DFT results

formula; symmetry; case; functional; remark; result
Rb₂Au₃; Immm; r²SCAN geometry, a < b < c setting; hybrid DFT (HSE06); -; "ballistic-limit conductance per cross-sectional area, current crossing the (001) plane 0.106 ×10¹⁵ S/m²; ballistic-limit conductance per cross-sectional area, current crossing the (100) plane 0.257 ×10¹⁵ S/m²; ballistic-limit conductance per cross-sectional area, current crossing the (010) plane 0.267 ×10¹⁵ S/m²; ballistic-limit conductance per cross-sectional area, current crossing the (110) plane 0.306 ×10¹⁵ S/m²; ballistic-limit conductance per cross-sectional area, current crossing the (101) plane 0.249 ×10¹⁵ S/m²; ballistic-limit conductance per cross-sectional area, current crossing the (011) plane 0.252 ×10¹⁵ S/m²"
H-terminated Si(111) except at the reaction site; -; reaction Ge2H6(g) → GeH3* + GeH3* (dissociative adsorption) at two neighbouring top atoms (bare Si and bare Si), surface cell area 1.15 nm²; HSE06-D3(BJ)//r2SCAN+rVV10; not checked against measurements; "adsorption energy of the reactant before it reacts (negative values mean binding) -0.54 eV; reaction energy from separated reactants to product -3.05 eV"
H-atom loss on electron ionization of gaseous AlH(SH) (products: Al(SH)⁺ + H + 2 e⁻); -; -; ωB97M-V//ωB97X-D3(BJ); not checked against measurements; thermochemical threshold at 0 K 10.19 eV
amorphous In-Zn oxide (In:Zn = 1:2); -; "In atom (bonded to 5 O; to 6 O without the defect; 2.88 Å from the defect) at an O vacancy holding one H (charge +1; as H on metal; the missing O was bonded to 4 In; nearest metals In at 1.9 Å, In at 2.2 Å, In at 2.5 Å, Zn at 2.9 Å and In at 2.9 Å)"; DFT (r2SCAN); "such values missed their lab check, which had only other elements; a learned potential made the glass"; "¹¹⁵In NQCC (C_Q) 230 MHz; quadrupole asymmetry parameter η 0.46"
HCOOH adsorbed on hydroxylated α-quartz SiO₂(0001) with 9.7 geminal OH groups per nm²; -; molecular adsorption, coverage 0.70 nm⁻²; HSE06-D3//r2SCAN+rVV10; the same calculation in r2SCAN+rVV10 missed its lab check; ΔE_ads (negative means binding) -0.62 eV
TiN; -; complex of a palladium substitutional on titanium and a vacancy on the titanium sublattice (Pd_Ti–V_Ti), in the lowest-energy configuration along its migration path; DFT (r2SCAN); "a rival form or path lies close; not checked against measurements"; "lowest principal elastic dipole moment (positive sign: defect expands the lattice) 2.1 eV; median of the three elastic dipole tensor eigenvalues (positive when the crystal tends to expand) 6.3 eV; maximum eigenvalue of the elastic dipole tensor P_ij (positive = expansive) 7.7 eV"
a free-standing (001) film of 6 cation layers cut from tetragonal (P42/nmc) HfO2; -; indexed on a 3.6 × 3.6 × 5.2 Å cell, with 2 × (O replaced by NH) on each face per 25 Å² cell; PBEsol on r2SCAN+rVV10 geometries; "not checked against measurements; it may have no barrier to the lower form; sensitive to the arrangement of H; only metastable"; magnitude of the vacuum-level step across the film 0.00 eV
wz-AlN with B on 16.7% of all cation sites, ordered into alternate cation layers along c; -; fully relaxed Al₄₀B₈N₄₈ supercell, single-domain; r2SCAN+rVV10; this method missed its lab check; "d33 piezoelectric coefficient 4.8 pm/V; d31 piezoelectric coefficient -1.9 pm/V; d15 piezoelectric coefficient -1.5 pm/V; thin-film piezoelectric coefficient d33,f along c, substrate-clamped 3.75 pm/V"